DFT results

compound; symmetry; method; E − E(R3m) [meV per atom]
3C-CSi; F-43m, No. 216; MEAM (force field); -4.08